Compound	Symmetry	Case	Functional	Remark	Result	observed
ε-Cu3Sn	Pmmn	-	WC	-	average DOS within approximately ±0.2 eV of the Fermi level 0.261 states/eV per atom	-
trigonal SnGe2Se3	P3m1	-	hybrid DFT (HSE06)	doubtful: the gap is so narrow that the bands may be crossed or inverted	computed band gap 0.04 eV	-
rock-salt ZrC	-	(001)-oriented surface, 14.0 Å thin film	rVV10	doubtful: it includes the strain energy of another functional's geometry	specific surface energy 1.79 J/m^2	ZrC (Fm-3m): mean surface energy 0.9 J/m²
FeCoNi	-	(001) film, about 12 Å thick (on the ordered crystal's own axes)	revPBE	-	average DOS within approximately ±0.2 eV of the Fermi level 0.903 states/eV per atom; spin polarisation in the vicinity of the Fermi level -66.67 %; maximum local spin moment 2.870 μ_B	-
tetragonal TiNbCu2 intermetallic	P4mm	(110)-oriented surface, 8.8 Å thin film	DFT (r2SCAN)	-	specific surface energy 2.08 J/m^2	-
CaNiPI	R3m	sheet, 3 layers	DFT (PBE)	doubtful	work function Φ 5.33 eV	-
Mg2CdZnO4	R3m	(11-20) surface, 7.8 Å film	vdW-DF	-	ionisation energy 5.47 eV	-
rhombohedral barium calcium fluoride BaCaF4	R-3m	(11-20)-oriented surface, 4.1 Å thin film	DFT (PBEsol)	-	computed band gap 5.87 eV	-
In2AlAsSb2	P3m1	Ge substituting for In (next to 1 As and 3 Sb), under +2% of biaxial strain in the (0001) plane (on the ordered crystal's own axes), 1 in 8	DFT (PBEsol)	-	cell parameter a 4.516 Å; lattice parameter c 10.64 Å; mean dopant-site bond length (CN = 4) 2.659 Å; change in cell volume per atom -0.599 %	-
beta-TaNO	P21/c	(010) surface, 10.1 Å film	HSE06@PBE	-	conduction band minimum below the vacuum level 2.26 eV	-
tetragonal Fe2Co3 intermetallic	I4/mmm	neutral Fe-on-Co antisite (14-fold site), simulation box of 25 atoms	rSCAN	-	average DOS within approximately ±0.4 eV of the Fermi level 0.467 states/eV per atom; spin polarisation in the vicinity of the Fermi level -41.81 %; net spin magnetic moment per cell 56.75 μ_B; maximum local spin moment 2.968 μ_B	-
HfTiZr2O8	I-42m	neutral Zr vacancy, 24-atom cell	DFT (PBEsol)	-	mean radial displacement of the defect's first coordination shell (positive outward) 0.217 Å; maximum atomic displacement in the host lattice 0.345 Å	-
tetragonal AuSn2 intermetallic	I4/mmm	(001)-oriented surface, 6.5 Å thin film	DFT-LDA	-	specific surface energy 0.40 J/m^2	-
rhombohedral gallium lutetium indium oxide Ga4Lu3InO12	R3	-	DFT (r2SCAN)	doubtful: it includes the strain energy of another functional's geometry	energy of mixing ΔE_mix (reference states: GaLuO3 and GaInO3, both in space group R3) 2.513 meV per atom	-
Ga2PSb	R3m	Cd substituting for Ga (next to 1 P and 3 Sb), 7.14% Cd	LAK	-	average DOS within approximately ±0.4 eV of the Fermi level 0.126 states/eV per atom	-
α-MgCl2	-	2D sheet, 3 ML	LDA (VWN)	-	computed smallest direct gap 5.484 eV	bulk MgCl2 (R-3m): band gap 9.2 eV
hexagonal CoAgCu2 intermetallic	P-6m2	(11-20)-oriented surface, 3.9 Å thin film	DFT (PBEsol)	-	magnetization M 0.45 Bohr magnetons per atom	-
famatinite Cu3SbS4	I-42m	Sn-on-Sb substitution, site fraction 1/4	optB88-vdW	-	average DOS within approximately ±0.4 eV of the Fermi level 0.346 states/eV per atom	-
anatase-type ZrO2	I41/amd	(001) surface, 8.0 Å film	optB88-vdW	-	ionisation energy 5.93 eV	-
Rh	Fm-3m	(111) surface, 10.9 Å film	DFT (PBEsol)	doubtful: the k-mesh, or the interpolation on it, may be too coarse	average DOS within approximately ±0.2 eV of the Fermi level 1.522 states/eV per atom	-
Al2TaNbO8	P2	-	DFT (PBEsol)	-	crystal density 6.317 g/cm3; nearest-neighbor distance averaged over all atoms 1.894 Å; cell parameter a 4.527 Å; lattice parameter b 5.439 Å; lattice parameter c 4.868 Å; lattice parameter β (conventional cell) 91.62 °	-
zinc-blende AlAs	F-43m	(110) surface, 8.0 Å film	HSE06@PBE	-	conduction band minimum below the vacuum level 3.93 eV	AlAs (F-43m): electron affinity 3.5 eV (300 K)
fluorite-type CuAl2	-	neutral missing Cu atom, in the aluminum-rich limit, using a cell of 24 atoms	DFT (PBEsol)	-	formation energy 1.05 eV	-
4H-SnSe2	P6_3mc	2D sheet, 3 ML	PBE+D3(BJ)	-	energy of cleavage 0.37 J/m^2	-
monoclinic magnesium zinc telluride MgZn4Te5	Cm	Br-on-Te substitution (site 5 of 5), site fraction 1/15	SevenNet-0 (machine-learned potential)	-	ΔE_sub -0.42 eV	-
monoclinic tantalum molybdenum sulfide TaMoS4	Cm	-	revPBE	doubtful: it includes the strain energy of another functional's geometry	formation enthalpy -0.84 eV/atom	-
hexagonal aluminum boride AlB2	P6/mmm	-	DFT (r2SCAN)	doubtful: it includes the strain energy of another functional's geometry	formation enthalpy -0.04 eV/atom	formation enthalpy -16 kcal/mol, or -0.231 eV/atom (298 K)
rhombohedral Li4SrCTe	R3m	(11-20)-oriented surface, 8.5 Å thin film	DFT-LDA	doubtful: the cells may differ in a second way, such as a distortion that only some of them made, so their differences needn't come from the stated change	conduction band minimum below the vacuum level 2.30 eV	-
monoclinic Ga4As3Sb	Cm	(010)-oriented surface, 8.2 Å thin film	DFT (PBEsol)	-	nearest-neighbor distance averaged over all atoms 2.464 Å; vertical distance between the film's topmost and bottommost nuclei 7.125 Å; shortest interatomic distance d_min 2.416 Å	-
zinc-blende InSb	F-43m	(110) surface, 11.7 Å film	PBE+D3	doubtful: it includes the strain energy of another functional's geometry	specific surface energy 0.51 J/m^2	-
HInO2	Pmn21	-	revPBE+D3(BJ)	doubtful: it includes the strain energy of another functional's geometry	formation enthalpy -1.43 eV/atom	-
orthorhombic mercury lead tin sulfide Hg2PbSnS4	Cmmm	-	DFT (r2SCAN)	-	average DOS within approximately ±0.4 eV of the Fermi level 0.232 states/eV per atom; largest normal-mode wavenumber at the simulation cell's Brillouin-zone center 241.4 cm^-1	-